Simulation summary

## Pd1 Th2 in I4/mcm, no. 140
r²SCAN, from the Fermi surface results
mean plasma frequency: 3.80 eV